Simulation summary

## In-site-doped InP (F-43m) with 6.1×10²⁰ Sc atoms per cm³ (3.12% of that sublattice), neutral dopants in a periodic supercell, lattice constants fixed at the undoped r2SCAN+rVV10 values, without SOC
HSE06 on r²SCAN geometries results
remark: not checked against measurements
mean energy of the lowest Sc d resonance in the conduction band relative to the VBM: 2.56 eV
bottom edge of the lowest conduction-band Sc d level, measured from the VBM: 2.56 eV
E<sub>top</sub> − E<sub>VBM</sub> of the lowest Sc d resonance in the conduction band: 2.56 eV
occupancy of the lowest-energy Sc d-like state in the CB: 0.0 %
Sc-projected weight of the lowest Sc d state in the conduction band: 46 %